Calculated properties

Q: What does PET-OMat-S (machine-learned potential) give for LiYbAg2SbP (P-3m1) (2 + 2 superlattice)?
A: The volume is 20 Å³ per atom.

Task: estimate the PBEsol result for InCrFBr2 (P4/mmm).
Answer: formation energy -1.1 eV per atom

Q: What does r2SCAN+rVV10 give for BaPt2Cu2Au (Cccm)?
A: The density of states within about 0.4 eV of the Fermi level is 0.380 states/eV per atom.

Task: estimate the HSE06+D3(BJ) result for HfZrTi2Te8 (P2/m) (2 + 2 superlattice).
Answer: calculated band gap 0.0 eV

Task: estimate the HSE06 result for TaTeS3 (Ama2).
Answer: calculated band gap 0.0 eV

Task: estimate the PBEsol result for Cu3FeSe2S2 (Cmm2) (1 + 1 superlattice).
Answer: magnetic moment 0.4 μB per atom

Q: What does LDA give for LiLaCu2P2 (P-3m1)?
A: The density of states within about 0.4 eV of the Fermi level is 0.113 states/eV per atom.

Task: estimate the r2SCAN result for SrAgAu4 (P-6m2).
Answer: volume 21 Å³ per atom

Q: What does HSE06 give for Mo2IrCo (I4/mmm)?
A: The calculated band gap is 0.0 eV.

Q: What does r2SCAN give for LaAgIn3 (I4mm)?
A: The volume is 26 Å³ per atom.

Task: estimate the AM05 result for Ga2Se2Te (I41md) (remark: doubtful: it includes the strain energy of another functional's geometry).
Answer: formation energy -0.5 eV per atom

Q: What does r2SCAN give for Ag2AlFeCl6I2 (P1) (1 + 1 superlattice)?
A: The largest spin moment on one atom is 3.827 μB.

Task: estimate the HSE06 result for MgRu2CoC (P4/mmm).
Answer: calculated band gap 0.0 eV

Task: estimate the optPBE-vdW result for Ga4TeSeS2 (P3m1) (1 + 1 superlattice).
Answer: electron effective mass 0.16 electron masses

Q: What does mTASK give for La2Au8InAg (P-4m2) (1 + 1 superlattice)?
A: The density of states within about 0.4 eV of the Fermi level is 0.395 states/eV per atom.

Q: What does PET-OMat-S (machine-learned potential) give for Ir2Ni3 (I4/mmm)?
A: The formation energy is 0.1 eV per atom.